Simulation summary

Sc4Co2Au (R-3m, rhombohedral) / r2SCAN+rVV10 / enthalpy of formation -0.33 eV per atom
Ag4Zn8Ga (Pmm2, orthorhombic) / SevenNet-0 (machine-learned potential) / enthalpy of formation -0.04 eV per atom
RuTlOCl4 (C2/m, monoclinic), two-dimensional (2D) nanosheet, 1L / optPBE-vdW (remark: doubtful: it includes the strain energy of another functional's geometry) / enthalpy of formation -0.87 eV per atom
CoAsP (P2_1/c, monoclinic) / r²SCAN / enthalpy of formation -0.43 eV per atom
BaPdSi3 (I4mm, tetragonal) / MS-PBEl (remark: doubtful: it includes the strain energy of another functional's geometry) / enthalpy of formation -0.44 eV per atom
CsLiSnCl6 (P312) / r²SCAN / enthalpy of formation -1.64 eV per atom
YAgSnTe3 (P21/m) / GGA-PBEsol / enthalpy of formation -0.68 eV per atom
CaMg3Zn (P2_1/m, monoclinic) / vdW-DF-cx (remark: doubtful: it relaxed to a cell whose proportions differ from the given one's by over 8%) / enthalpy of formation -0.11 eV per atom
RuAl2 (I4/mmm) / SCAN (remark: doubtful: it includes the strain energy of another functional's geometry) / enthalpy of formation -0.85 eV per atom
Ta2WSn (Ama2, orthorhombic) / MACE-MPA-0 (machine-learned potential) / enthalpy of formation 0.01 eV per atom
tetragonal cesium strontium chloride / PBEsol+D3(BJ) / enthalpy of formation -2.66 eV per atom
La2PtAl (R3m, rhombohedral) / r2SCAN+rVV10 / enthalpy of formation -0.78 eV per atom
CsRhSe2 (P-3m1) / SevenNet-0 (machine-learned potential) / enthalpy of formation -0.67 eV per atom
Ga2TeSe4 (C2/m) / HSE06+D3(BJ) / enthalpy of formation -0.49 eV per atom
ordered Ta0.75Nb0.25W (I4mm, tetragonal) / r²SCAN / enthalpy of formation -0.07 eV per atom
Cs2RuF2Br4 (I4/mmm, tetragonal) / GGA-PBEsol / enthalpy of formation -1.54 eV per atom
Pd2Au8InSn (P-1, triclinic) / PET-OMat-S (machine-learned potential) / enthalpy of formation -0.16 eV per atom
Mg4CuGa (C2/c, monoclinic) / HSE (remark: doubtful: it includes the strain energy of another functional's geometry) / enthalpy of formation -0.09 eV per atom
Mo5WIr4Ni2 (Cm, monoclinic) / MACE-MPA-0 (machine-learned potential) / enthalpy of formation -0.07 eV per atom
Hg3Se2Te (Cc, monoclinic) / mBEEF (remark: doubtful: it includes the strain energy of another functional's geometry) / enthalpy of formation -0.22 eV per atom
V4Cr3 (Cm, monoclinic) / r²SCAN / enthalpy of formation 0.05 eV per atom
BaSrCa4P2Sb2 (I4mm, tetragonal) / AM05 / enthalpy of formation -1.05 eV per atom
CaZrIr2Al (I-4m2) / LDA (remark: doubtful: it includes the strain energy of another functional's geometry) / enthalpy of formation -0.70 eV per atom
Mg6Ga2N (Fm-3m, cubic) / r²SCAN / enthalpy of formation -0.30 eV per atom